When wurtzite GaN with Zn on 4.17% of the cation sites and Ta on 2.08% of the cation sites (stress-free, one quasi-random Ga45Zn2TaN48 cell, single domain) is calculated with r²SCAN+rVV10 (remark: not checked against measurements), the piezoelectric tensor component e33 is 0.82 C/m2, the piezoelectric tensor component e31 is -0.43 C/m2, the piezoelectric tensor component e15 is -0.30 C/m2 and the effective thin-film piezoelectric coefficient e31,f is -0.65 C/m2.
When orthorhombic LuPt (Pnma) (r2SCAN-relaxed structure, b < c < a) is calculated with LAK + Boltzmann transport with a constant mean free path (remark: not checked against measurements), the three-axis average of the transverse orbital MR at a field-mean free path product of 100 T nm is 1.9 %, the three-axis average of the transverse orbital MR at a field-mean free path product of 1000 T nm is 47 %, the orbital LMR at B × MFP = 100 T nm (mean of three axes) is 1.1 % and the orbital LMR at B × MFP = 1000 T nm (mean of three axes) is 24 %.
We ran RPBE ΔSCF on r²SCAN+rVV10 geometries on a surface Ru atom (bonded to 6 Al and 4 Ru, and to Al of the adsorbate; level with the adsorbate-free surface's top heavy atom) beside reacted AlMe2Cl (split into C2H6Al (on Ru) and Cl (on Al and Ru)) on bare RuAl(110) (coverage 1.00 per nm²) (remark: its lab check passed, but had no case like this; its calibration, in a metal, may not carry over; other products may be lower) and found that its Ru 3d5/2 core-level binding energy relative to EF (calibrated against one experimental peak) is 278.67 eV.
When gaseous V(OMe)4 is calculated with PBE0-D3(BJ), the V-O internuclear separation (center-ligand) is 1.772 Å, the central V atomic charge from intrinsic atomic orbitals is 1.50 e and the Q_Bader of the central V is 2.15 e.
When Si at the Ir(111)/β-Si₃N₄(0001) coincidence interface (one impurity atom per 1.60 nm², near-coincidence match of 25:3 surface cells, in-plane rotation 30°, misfit accommodated by straining Si₃N₄ 3.2% and 3.2%) is calculated with DFT-r2SCAN (remark: this method missed its lab check; an idealized interface, with no sites tried inside the Si3N4), the Rice-Wang change in work of separation per solute atom, solute on the Ir fracture surface (negative if embrittling) is 0.25 eV and the change in work of separation per area for cleavage that leaves the solute on iridium is 0.03 J m⁻².
When gaseous NF2⁺ (singlet, cation of: nitrogen difluoride) is calculated with ωB97X-D3(BJ), the vibrational wavenumber in the harmonic approximation (mode 1 out of 3, lowest first) is 748 1/cm, the vibrational wavenumber in the harmonic approximation (mode 2 out of 3, lowest first) is 1311 1/cm and the vibrational wavenumber in the harmonic approximation (mode 3 out of 3, lowest first) is 1379 1/cm.
We ran RPBE//rev-vdW-DF2 on BC adsorbed on the Al-terminated θ-CuAl₂(001) surface (remark: the same calculation in rev-vdW-DF2 missed its lab check) and found that its formation energy relative to BH₃(g), CH₄(g) and H₂(g) is 1.31 eV.
We ran ωB97M-V//ωB97X-D3(BJ) on the gas-phase dissociation Rh(MeCp)(CO)2⁺ → Rh(CO)2⁺ + MeCp (remark: not checked against measurements; a ground state's spin is unsure) and found that its dissociation energy D_0 is 4.25 eV.
When the reaction Cl* + H* → HCl(g) (recombinative desorption) at neighbouring atoms of two dimers in one row (Si-Cl and Sn-H) on Si(001)-(2×1):H surface, apart from the reacting sites (2.36 nm² surface cell) is calculated with r²SCAN+rVV10, the zero-point vibrational contribution to the energy of reaction to the separated products is -0.05 eV.
When the reaction Mo(NMe2)4 → C8H23MoN4* + H* (by C-H scission; Mo(NMe2)4 = tetrakis(dimethylamido)molybdenum) at a full inhibitor layer of acetic acid (bound by AcOH → C2H3O* + O* + ½ H2; 3.9 per nm²) on bare Mo(110) (1.54 nm² cell) is calculated with r²SCAN+rVV10 (remark: not checked against measurements; an unconfirmed saddle; the adsorbed precursor is ionized, so this holds only at about one per cell), the surface reaction barrier starting from the adsorbed state is 1.27 eV.
When a Cl atom (bonded to B; one of 3 alike) of intact adsorbed BCl3 on dried a-SiO₂ with strained, exposed Si atoms and 1.4 free OH groups per nm² (surface coverage 0.69 nm⁻²) is calculated with r²SCAN+rVV10 (remark: one small patch, and a learned potential made the glass; the surface is metastable, as it has a lower form; at best metastable, as a reacted form is lower), the d(Cl–B) is 1.82 Å and the vertical distance above the highest heavy atom of the adsorbate-free surface is -1.3 Å.
When gas-phase bond cleavage in AlH₂F⁻ yielding AlHF + H⁻ is calculated with ωB97M-V//ωB97X-D3(BJ) (remark: not checked against measurements), the dissociation energy D_0 is 3.09 eV.